First-principles data

formula; case; method; remark; ⁶⁷Zn quadrupolar coupling constant C_Q [MHz]
a-InGaZnO4 (low density, 5.53 g/cc); "Zn atom (bonded to 4 O; 3.97 Å from the defect) at interstitial H (charge +1; as a hydroxyl; nearest metals In at 2.6 Å, In at 2.6 Å, Zn at 2.8 Å, Ga at 3.0 Å and Ga at 3.0 Å)"; HSE06 on r2SCAN geometries; "such values missed their lab check; a learned potential made the glass"; 23.7